Calculated properties

1. Co (Fm-3m), adsorbed atomic H on the (111) surface, unreconstructed, with the B step (close-packed, with a triangular microfacet), on the vicinal (332) surface with terraces 11.3 Å wide, one H per 7.3 Å of step, with H in the terrace's middle, in an hcp hollow, bonded to 3 Co of the terrace: PBEsol height above the unrelaxed terrace 0.97 Å, shortest H-Co distance 1.73 Å
2. hexagonal Ru (P63/mmc), solute W on the (0001) surface, (01-19) vicinal, no reconstruction, terraces averaging 10.5 Å in width separated by alternating A- and B-type steps, for the close-packed A-step with a square microfacet, coverage of one W per 8.1 Å of step, W adatom in a threefold hcp hollow of the terrace: PBEsol height above the unrelaxed terrace 1.68 Å, shortest W-Ru distance 2.34 Å
3. Cu (Fm-3m), adsorbed atomic B on the (111) surface, unreconstructed, with the B step (close-packed, with a triangular microfacet), on the vicinal (332) surface with terraces 11.7 Å wide, one B per 7.6 Å of step, with B in the terrace's middle, in an fcc hollow, bonded to 3 Cu of the terrace: PBEsol height above the unrelaxed terrace 1.14 Å, shortest B-Cu distance 1.91 Å